Simulation summary

r2SCAN+SOC gives a (11-20)-oriented BaSrRhGe surface [R3m] (8.6 Å film) a DOS within ~0.2 eV of EF of 0.646 states/eV per atom.
HISS gives PdNiSb [F-43m] a DOS within ~0.2 eV of EF of 0.429 states/eV per atom and a mean magnitude of the group velocity on the Fermi surface of 10.14 10⁵ m/s.
r2SCAN meta-GGA predicts that Zr₆PdSe₂ [P-62m] has a DOS within ~0.2 eV of EF of 0.515 states/eV per atom.
r2SCAN meta-GGA gives a (11-20)-oriented RuNi₂Cu surface [R3m] (7.7 Å film) a DOS within ~0.2 eV of EF of 0.886 states/eV per atom, a degree of spin polarisation around EF of -30.05 % and a largest single-site spin moment (m_max) of 1.542 μ_B.
SG4 gives ZrBi [P4/nmm] a DOS within ~0.2 eV of EF of 0.585 states/eV per atom, a mean magnitude of the group velocity on the Fermi surface of 5.254 10⁵ m/s, a Hill shear modulus of 46.87 GPa, an isotropic Young's modulus in the Voigt–Reuss–Hill (VRH) scheme of 118.9 GPa, a C11 of 132.4 GPa and a C12 of 78.40 GPa.
GGA-PBEsol gives a (010)-oriented PdNiGe₂ surface [P2₁/m] (3.5 Å film) a DOS within ~0.2 eV of EF of 0.611 states/eV per atom.
HSE12s predicts that a (10-10)-oriented Y₆PdBi₂ surface [P-62m] (7.2 Å film) has a DOS within ~0.2 eV of EF of 0.889 states/eV per atom.
rMS-RPBEl gives a (0001)-oriented Ca₃Mg₄ surface [P6₃/m] (8.2 Å film) a DOS within ~0.2 eV of EF of 0.868 states/eV per atom.
HSEsol gives a (001)-oriented CoNi₂Se₄ surface [C2/m] (10.6 Å film) a DOS within ~0.2 eV of EF of 0.472 states/eV per atom.
GGA-PBEsol predicts that ordered Ti₂In₀.₅Ga₀.₅ [C2/m] has a DOS within ~0.2 eV of EF of 0.836 states/eV per atom, a Hill shear modulus of 59.13 GPa, an isotropic Young's modulus in the Voigt–Reuss–Hill (VRH) scheme of 152.6 GPa, a Poisson's ratio (Voigt–Reuss–Hill average) of 0.290, a longitudinal sound velocity vl (polycrystalline) of 5.678 km/s and a polycrystalline transverse sound velocity of 3.087 km/s.
N12 gives a (101)-oriented Cu₄Al surface [I4/m] (9.2 Å film) a DOS within ~0.2 eV of EF of 0.286 states/eV per atom.
GGA-PBEsol predicts that a (110)-oriented Ru₂CoNi₂Al₅ surface [P4/mmm] (8.3 Å film) has a DOS within ~0.2 eV of EF of 0.560 states/eV per atom and a largest single-site spin moment (m_max) of 0.000 μ_B.
HSE06 hybrid DFT predicts that Ca₃Pd₂As₄ [C2/m] has a DOS within ~0.2 eV of EF of 0.268 states/eV per atom.
HSE06 hybrid DFT gives a (10-10)-oriented MgVN₂ surface [R-3m] (4.2 Å film) a DOS within ~0.2 eV of EF of 0.159 states/eV per atom, a degree of spin polarisation around EF of 100 % and a largest single-site spin moment (m_max) of 1.141 μ_B.
HSE12s+SOC predicts that a (100)-oriented PdZrSb₂ surface [P4/nmm] (6.3 Å film) (remark: doubtful) has a DOS within ~0.2 eV of EF of 0.453 states/eV per atom.
rMS-RPBEl gives a (10-10)-oriented V₂CrB₆ surface [P6/mmm] (17.8 Å film) (remark: doubtful) a DOS within ~0.2 eV of EF of 0.383 states/eV per atom, a degree of spin polarisation around EF of -4.26 % and a largest single-site spin moment (m_max) of 1.570 μ_B.
r2SCAN meta-GGA predicts that the (101) surface of HfAgGe2 [P4/nmm] (10.7 Å film) has a DOS within ~0.2 eV of EF of 0.557 states/eV per atom.
r2SCAN meta-GGA predicts that a (11-20)-oriented HfTaB₄ surface [P6/mmm] (4.7 Å film) has a DOS within ~0.2 eV of EF of 0.395 states/eV per atom.
r2SCAN+SOC gives the (110) surface of ScHfIrPd [F-43m] (11.5 Å film) a DOS within ~0.2 eV of EF of 0.559 states/eV per atom.
WC predicts that a (110)-oriented Mg₅Hf₃ surface [P4/mmm] (11.0 Å film) has a DOS within ~0.2 eV of EF of 0.767 states/eV per atom.
r2SCAN meta-GGA predicts that a (100)-oriented LaPt₃Sb surface [I4mm] (6.2 Å film) has a DOS within ~0.2 eV of EF of 0.504 states/eV per atom.
DFT-LDA gives a (100)-oriented Ta₂Si surface [Pnma] (10.1 Å film) a DOS within ~0.2 eV of EF of 0.705 states/eV per atom.
r2SCAN+SOC gives a (11-20)-oriented La₂Pd₂SiAs surface [P-6m2] (8.6 Å film) a DOS within ~0.2 eV of EF of 0.691 states/eV per atom.
r2SCAN meta-GGA predicts that a (101)-oriented YCu₄Al₂ surface [I4/mmm] (11.9 Å film) has a DOS within ~0.2 eV of EF of 0.317 states/eV per atom.
HSE06 hybrid DFT gives a film with its surfaces parallel to the (101) planes of TaRu₃Ge₂ (about 11 Å thick (on the ordered crystal's own axes)) a DOS within ~0.2 eV of EF of 0.334 states/eV per atom.
GGA-PBEsol gives a (010)-oriented Ti₃Mo₅ surface [C2/m] (4.5 Å film) a DOS within ~0.2 eV of EF of 1.565 states/eV per atom.
HSE06 hybrid DFT gives the (101) surface of MgSc3Fe2 [P4/mmm] (11.9 Å film) a DOS within ~0.2 eV of EF of 0.429 states/eV per atom, a degree of spin polarisation around EF of 10.75 % and a largest single-site spin moment (m_max) of 3.145 μ_B.
SOGGA gives a film with its surfaces parallel to the (11-20) planes of RbTeF₆ (about 8 Å thick (on the ordered crystal's own axes), with Br for the outermost F) a DOS within ~0.2 eV of EF of 0.144 states/eV per atom.
GGA-PBEsol gives a film with its surfaces parallel to the (100) planes of LaCoNiP₂ (about 8 Å thick, with Y for the outermost La) a DOS within ~0.2 eV of EF of 0.634 states/eV per atom.
rMS-RPBEl gives a (11-20)-oriented HfCo₂P₂ surface [P-3m1] (12.7 Å film) a DOS within ~0.2 eV of EF of 0.811 states/eV per atom.
HSE12s predicts that a 2D sheet of Ca₃Cu₂O₄Br₂ [I4/mmm] (2 layers) has a DOS within ~0.2 eV of EF of 0.110 states/eV per atom.
DFT-LDA predicts that a film with its surfaces parallel to the (100) planes of Nb₂In₅ (about 10 Å thick, with Ga for the outermost In) has a DOS within ~0.2 eV of EF of 0.803 states/eV per atom.